[PBEsol] Fe5Ge (P-3m1), +1% biaxial strain in the (11-20) plane, other dimensions held: magnetic moment = 1.70 μ_B/atom
[MS0] NbVBr6 (P-31m), on the lattice of NbVI6: maximum site-projected spin moment = 2.529 Bohr magnetons
[r²SCAN] Be2CuInTe4 (I-42m): directional harmonic mean hole mass ⟨1/m_h*⟩⁻¹ = 0.265 m0, Voigt–Reuss–Hill shear modulus = 29.16 GPa, E_VRH = 74.19 GPa, second-order elastic constant C11 = 80.61 GPa, second-order elastic constant C12 = 40.49 GPa
[LDA (VWN)] NpRh2Ge2 (I4/mmm): average DOS within approximately ±0.2 eV of the Fermi level = 2.200 states/eV per atom, spin polarization around the Fermi energy = 78.48 %, maximum site-projected spin moment = 3.566 Bohr magnetons
[HSE06] HfGeO4 (Cmmm): largest O–ligand distance in the first coordination shell = 2.091 Å
[r²SCAN] CaLaAuSSe2 (Cmcm), at 2 GPa: directional harmonic mean hole mass ⟨1/m_h*⟩⁻¹ = 0.804 m0
[PBEsol] U2Cu4Bi5 (I4/mmm) (remark: not the ground state): average DOS within approximately ±0.4 eV of the Fermi level = 1.373 states/eV per atom, spin polarization around the Fermi energy = 69.67 %, maximum site-projected spin moment = 2.098 Bohr magnetons
[PBEsol] Ag2HgSiSe2Te2 (Cm), Cm order with 58% unlike pairs: formation energy per atom = -0.14 eV/atom
[r²SCAN] SrCrO2 (P4/mmm), on the lattice of SrCuO2: calculated band gap = 0.00 eV
[MACE-MPA-0 (machine-learned potential)] Y8CoAg2 (C2/m), +0.75% uniaxial strain along [001]: V/N = 26.7 A^3/atom
[CHGNet 0.3.0 (machine-learned potential)] Pt5Cu7 (Cm): V/N = 13.6 A^3/atom
[PBEsol+SOC] In2AsP (P4/mmm), +0.75% shear strain between [001] and [110]: average DOS within approximately ±0.2 eV of the Fermi level = 0.583 states/eV per atom
[MACE-MPA-0 (machine-learned potential)] Ti3Mo2Al (P4/mmm): formation energy per atom = -0.23 eV/atom
[r²SCAN] Ta4TiAl3 (Fmmm), on the lattice of Zr4TiAl3: mean NN distance = 2.943 Å, average distance from the Ta site to its 12 nearest neighbors = 3.040 Å
[PET-OMat-S (machine-learned potential)] FeZn5 (Cmmm): lowest Γ-point phonon frequency excluding acoustic modes (imaginary reported as negative) = 103.4 cm⁻¹
[optB86b-vdW] AlRuNi2C (P4/mmm) (remark: doubtful: it includes the strain energy of another functional's geometry): formation energy per atom = -0.20 eV/atom